At the DFT (r2SCAN) level, an O atom (neighbours Ga at 1.81 Å (which has 3 O), Zn at 1.95 Å (4 O), In at 2.03 Å (5 O); 2.79 Å from the defect) at an O vacancy (charge +1; the missing O was bonded to 2 Ga and 1 Zn; nearest metals Ga at 1.9 Å, Zn at 2.6 Å, Ga at 2.9 Å, Zn at 3.1 Å and Zn at 3.2 Å) in amorphous In-Ga-Zn oxide (In:Ga:Zn = 1:1:2) (remark: not checked against measurements; a learned potential made the glass; this form is never the stable one in HSE06) shows an isotropic component of the ¹⁷O hyperfine tensor of -49.8 MHz, a smallest-magnitude principal component of the oxygen-17 hyperfine interaction of -38.7 MHz, a ¹⁷O hyperfine coupling Ayy (intermediate-magnitude principal value) of -39.2 MHz and a ¹⁷O HFC tensor principal value of greatest magnitude of -71.5 MHz. According to scalar-relativistic PBE0, an isolated pair of neutral Ni and Zn atoms (lowest electronic state found, spin-unrestricted) (remark: unlike r2SCAN's) has an excess of α over β electrons at an interatomic distance of 0.8 Å of 4.